First-principles data

PET-MAD-S 1.6 (machine-learned potential) predicts that C11b Zr2Pd (shear strain of +1.5% between the [110] and [001] directions) has an energy relative to the unstrained cell of 0.869 meV/atom and a shear stress of 0.837 GPa.
r²SCAN+SOC predicts that InAl2NAs2 in Imm2, No. 44 (-2.25% biaxial strain parallel to (100), zero out-of-plane strain) has an energy relative to the unstrained cell of 14.59 meV/atom and a mean in-plane stress, positive in tension of -5.513 GPa.
DFT (PBEsol) gives Na2Pb2S3 in C2/m (+0.75% uniaxial strain along [001]) an energy relative to the unstrained cell of 0.137 meV/atom and a uniaxial stress, positive in tension of 0.208 GPa.
DFT (r2SCAN) gives Hg3ZnS2Te2 in Pmm2, No. 25 ((001)-plane biaxial strain: +2.4%) an energy relative to the unstrained cell of 4.593 meV/atom and a mean in-plane stress, positive in tension of 1.052 GPa.
DFT (PBEsol) gives CdZn3Se4 in P-4m2, No. 115 ((110)-plane biaxial strain: -0.75%) an energy relative to the unstrained cell of 0.583 meV/atom and a mean in-plane stress, positive in tension of -0.529 GPa.
DFT (r2SCAN) gives InAl3P2Sb2 in Cm, No. 8 (+2% biaxial strain parallel to (001), zero out-of-plane strain) an energy relative to the unstrained cell of 9.594 meV/atom and a mean in-plane stress, positive in tension of 2.849 GPa.
DFT (r2SCAN) predicts that β-gallium(III) oxide ((100)-plane biaxial strain: -2.4%) has an energy relative to the unstrained cell of 10.15 meV/atom and a mean in-plane stress, positive in tension of -6.556 GPa.
Tersoff (force field) predicts that Ge3Si7 in R3m (+0.75% biaxial strain in the (0001) plane) has an energy relative to the unstrained cell of 1.480 meV/atom and a mean in-plane stress, positive in tension of 1.511 GPa.
DFT (PBEsol) predicts that LiCuSc2Se4 in I-42m, No. 121 (shear strain of +1.8% between the [100] and [001] directions) has an energy relative to the unstrained cell of 0.270 meV/atom and a shear stress of 0.196 GPa.
rVV10 predicts that InSiTe3 in P-31m, No. 162 (uniaxial [1-100] strain of -2.4%, laterally clamped) has an energy relative to the unstrained cell of 4.287 meV/atom and a uniaxial stress, positive in tension of -1.839 GPa.
DFT (PBEsol) predicts that MgV2O6 in C2/m (+1.6% biaxial strain in the (001) plane, other dimensions held) (remark: doubtful: this method may have relaxed the cell to another structure than the given one) has an energy relative to the unstrained cell of 1.919 meV/atom and a mean in-plane stress, positive in tension of 1.566 GPa.
optB88-vdW predicts that CaHOF in R3m, No. 160 (+1.6% biaxial strain parallel to (0001), zero out-of-plane strain) has an energy relative to the unstrained cell of 3.129 meV/atom and a mean in-plane stress, positive in tension of 2.165 GPa.
PET-MAD-S 1.6 (machine-learned potential) gives L12 VRh3 (uniaxial [001] strain of +2.4%, laterally clamped) an energy relative to the unstrained cell of 8.961 meV/atom and a uniaxial stress, positive in tension of 8.739 GPa.
DFT (r2SCAN) gives Fr6Se2IBr in P-6m2, No. 187 ((0001)-plane biaxial strain: -2%) an energy relative to the unstrained cell of 2.245 meV/atom and a mean in-plane stress, positive in tension of -0.314 GPa.
DFT (r2SCAN) gives RbTlPdF3Br in Pm, No. 6 ((001)-plane biaxial strain: +1%) an energy relative to the unstrained cell of 0.624 meV/atom and a mean in-plane stress, positive in tension of 0.444 GPa.
DFT (LDA) predicts that BaTaNbO6 in Cm, No. 8 (-0.75% uniaxial deformation along [001]) has an energy relative to the unstrained cell of 0.384 meV/atom and a uniaxial stress, positive in tension of -1.143 GPa.